InGaSb2 in F-43m, no. 216
functional: HSE
remark: doubtful: it includes the strain energy of another functional's geometry
energy difference ΔE with respect to the P-4m2 ordered configuration: 7.124 meV per atom

Al2PAs in R3m
functional: GFN1-xTB (tight binding)
energy difference ΔE with respect to the P-4m2 ordered configuration: 2.414 meV per atom

In2SbAs in F-43m, no. 216
functional: r²SCAN+D3(BJ)
remark: doubtful: it includes the strain energy of another functional's geometry
energy difference ΔE with respect to the P-4m2 ordered configuration: 4.205 meV per atom

AlGaAs2 in Ima2
functional: PBE+D3(BJ)
remark: doubtful: it includes the strain energy of another functional's geometry
energy difference ΔE with respect to the P-4m2 ordered configuration: -0.352 meV per atom

Hg4S3Te in I-42m, no. 121, atomic ordering with I-42m symmetry
functional: Stillinger-Weber (force field)
energy difference ΔE with respect to the P-4m2 ordered configuration: 1.151 meV per atom

Hf3ZrO8 in I-42m
functional: TPSS
remark: doubtful: it includes the strain energy of another functional's geometry
energy difference ΔE with respect to the P-4m2 ordered configuration: 0.469 meV per atom

Sc2Ru3Cu3C2 in P4mm
functional: PET-MAD-S 1.6 (machine-learned potential)
energy difference ΔE with respect to the P-4m2 ordered configuration: -16.79 meV per atom

Al2PSb in Ima2, no. 46
functional: RPBE
remark: doubtful: it includes the strain energy of another functional's geometry
energy difference ΔE with respect to the P-4m2 ordered configuration: 6.837 meV per atom

RbYCdN2 in P222, no. 16
functional: LDA
remark: doubtful: it includes the strain energy of another functional's geometry
energy difference ΔE with respect to the P-4m2 ordered configuration: 136.3 meV per atom

Mg2SSe in F-43m, no. 216
functional: HSE
remark: doubtful: it includes the strain energy of another functional's geometry
energy difference ΔE with respect to the P-4m2 ordered configuration: 2.310 meV per atom

In3AlP4 in I212121
functional: LAK
remark: doubtful: it includes the strain energy of another functional's geometry
energy difference ΔE with respect to the P-4m2 ordered configuration: -8.087 meV per atom

HgCdTe2 in R3m, no. 160
functional: r²SCAN+rVV10
remark: doubtful: it includes the strain energy of another functional's geometry
energy difference ΔE with respect to the P-4m2 ordered configuration: -1.168 meV per atom

Ga2PAs in F-43m, no. 216
functional: MACE-MPA-0 (machine-learned potential)
energy difference ΔE with respect to the P-4m2 ordered configuration: 1.530 meV per atom

GaAlSb2 in F-43m, no. 216
functional: GGA-PBE
remark: doubtful: it includes the strain energy of another functional's geometry
energy difference ΔE with respect to the P-4m2 ordered configuration: -0.921 meV per atom

Rb3K3Ag2O2 in P4mm, no. 99
functional: GGA-PBE
energy difference ΔE with respect to the P-4m2 ordered configuration: -0.505 meV per atom

CuZnO2 in R3m
functional: LDA
remark: doubtful: it includes the strain energy of another functional's geometry
energy difference ΔE with respect to the P-4m2 ordered configuration: -27.76 meV per atom

HfZr3O8 in I-42m, no. 121
functional: r²SCAN
remark: doubtful: it includes the strain energy of another functional's geometry
energy difference ΔE with respect to the P-4m2 ordered configuration: -0.407 meV per atom

SnGe3 in I-42d, no. 122
functional: GFN1-xTB (tight binding)
energy difference ΔE with respect to the P-4m2 ordered configuration: -21.07 meV per atom

Cd2SeS in R3m
functional: GGA-PBE
energy difference ΔE with respect to the P-4m2 ordered configuration: 1.939 meV per atom

AlGaPAs in C2, no. 5
functional: GGA-PBE
remark: doubtful: it includes the strain energy of another functional's geometry
energy difference ΔE with respect to the P-4m2 ordered configuration: 0.269 meV per atom

AlGaP2 in F-43m, no. 216
functional: GGA-PBE
energy difference ΔE with respect to the P-4m2 ordered configuration: -0.673 meV per atom

GaBP2 in I212121
functional: PBE+D3(BJ)
remark: doubtful: it includes the strain energy of another functional's geometry
energy difference ΔE with respect to the P-4m2 ordered configuration: -52.53 meV per atom